Within HSE06 ΔSCF on r²SCAN geometries, an In atom (with a share of the trapped electrons; neighbours O at 2.15, 2.24, 2.24 and 2.34 Å; nearest metal In at 3.10 Å; 3.28 Å from the defect) at interstitial H (charge -1; as a hydroxyl; nearest metals In at 2.5 Å, In at 2.6 Å, In at 2.6 Å, In at 2.7 Å and In at 3.0 Å) in In2O3 in the amorphous phase (remark: not checked against measurements; a learned potential made the glass; it may ionize in a larger cell; metals trap two of the electrons, and in HSE06 such forms are almost never as stable as charge +1; includes a lasting rearrangement of the glass; without the cell's charged background, about 0.2 eV higher per unit of positive charge) is found to have an In 3d BE shift vs. mean In BE of the defect-free film of -0.71 eV.
Within HSE06 ΔSCF on r²SCAN geometries, an In atom (with a share of the trapped electrons; neighbours O at 2.17, 2.21, 2.26, 2.32 and 2.36 Å; nearest metal In at 2.87 Å; 2.81 Å from the defect) at interstitial H (charge -1; as a hydroxyl; nearest metals Ga at 2.4 Å, In at 2.5 Å, In at 2.7 Å, In at 2.7 Å and In at 2.8 Å) in amorphous oxide of In and Ga in the atomic ratio 2:1 (remark: not checked against measurements; a learned potential made the glass; metals trap two of the electrons, and in HSE06 such forms are almost never as stable as charge +1; without the cell's charged background, about 0.2 eV higher per unit of positive charge) is found to have an In 3d BE shift vs. mean In BE of the defect-free film of -0.40 eV.
Within LAK ΔSCF on r²SCAN geometries, the nearest metal to an H on metal at an O vacancy holding two H (charge 0) in non-crystalline In–Ga–Zn oxide with [In]:[Ga]:[Zn] = 2:1:3 (remark: not checked against measurements; a learned potential made the glass) is found to have an In 3d core-level shift (CLS) averaged over 7 In sites and referenced to the mean In binding energy in the defect-free film of 0.00 eV, an In 3d binding energy minus its mean value in the defect-free film (minimum over 7 In sites) of -0.36 eV, a highest indium 3d binding-energy shift among the 7 sites occupied by indium, with that element's mean in the defect-free film taken as zero of 0.30 eV, an In 3d binding energy shift scatter (1σ, 7 sites where the selected atom is In) of 0.20 eV, an average In 3d binding energy of the 3 sites bonded to 4 O and 1 H minus the average for In in the defect-free film of 0.10 eV and an average In 3d binding energy of the 4 sites bonded to 5 O and 1 H minus the average for In in the defect-free film of -0.07 eV.
Within LAK ΔSCF on r²SCAN geometries, an In atom (with a share of the trapped electrons; neighbours O at 2.09, 2.13, 2.16 and 2.63 Å; nearest metal Zn at 2.65 Å; 3.57 Å from the defect) at interstitial H (charge -1; as a hydroxyl; nearest metals Zn at 2.3 Å, Zn at 2.4 Å, Zn at 2.5 Å, Zn at 2.5 Å and Zn at 2.5 Å) in amorphous oxide of In and Zn in the atomic ratio 1:3 (remark: not checked against measurements; a learned potential made the glass; it may ionize in a larger cell; metals trap two of the electrons, and in HSE06 such forms are almost never as stable as charge +1; without the cell's charged background, about 0.2 eV higher per unit of positive charge) is found to have an In 3d BE shift vs. mean In BE of the defect-free film of -0.96 eV.
Within LAK ΔSCF on r²SCAN geometries, a metal with a share of the trapped electrons at an O vacancy (charge 0) in non-crystalline In–Ga–Zn oxide with [In]:[Ga]:[Zn] = 3:1:2 (remark: not checked against measurements; a learned potential made the glass; some sites may ionize in a larger cell; some sites include a lasting rearrangement of the glass) is found to have an In 3d core-level shift (CLS) averaged over the 11 sites with 5 O as bonded neighbours and referenced to the mean In binding energy in the defect-free film of -0.32 eV.
The In–Sc complex (InGa–ScGa) in wurtzite GaN (space group P63mc) (charge 0, atom: In with 4 N at 2.10 to 2.11 Å, part of the defect) was studied in r²SCAN ΔSCF (remark: such values missed their lab check, which had only other elements), where its In 3d core-level shift with respect to In_Ga in the 0 charge state equals 0.01 eV, its In 3d initial-state CLS vs. In_Ga (q = 0) equals 0.02 eV and its final-state contribution to the In 3d core-level shift relative to In on the Ga site in charge state 0 equals -0.01 eV.
Within HSE06 ΔSCF on r²SCAN geometries, an In atom (with a share of the trapped electrons; neighbours O at 2.07, 2.22, 2.23 and 2.34 Å; H at 1.70 Å; nearest metal Ga at 2.88 Å; 1.7 Å from the defect) at an O vacancy with one H 2.3 Å away (charge -1; as H on metal; the missing O was bonded to 4 In; the metals nearest to the vacant site are Ga at 1.6 Å, In at 2.2 Å, In at 2.3 Å, In at 2.6 Å and In at 3.7 Å) in amorphous oxide of In and Ga in the atomic ratio 3:1 (remark: not checked against measurements; a learned potential made the glass; it may ionize in a larger cell; metals trap two of the electrons, and in HSE06 such forms are almost never as stable as charge +1; without the cell's charged background, about 0.2 eV higher per unit of positive charge) is found to have an In 3d BE shift vs. mean In BE of the defect-free film of 0.25 eV.
Within r²SCAN ΔSCF, Y replacing In (YIn) in zinc-blende InP (space group F-43m) (charge 0, atom: In with 4 P at 2.55 to 2.56 Å, 4.2 Å from the defect) (remark: such values missed their lab check, which had only other elements; one k-point can split like atoms by about 0.3 eV) is found to have an In 3d core-level shift relative to the perfect crystal of 0.01 eV, an In 3d initial-state CLS vs. defect-free bulk of 0.01 eV and a core-hole screening component of the indium 3d XPS chemical shift vs. the defect-free crystal of 0.00 eV.